Simulation summary

GGA-PBE gives Ta$_3$NbGe$_2$Se$_2$ in C2, no. 5 an energy of mixing from Nb2GeSe and Ta2GeSe in the Imm2 structure of 1.379 meV/atom.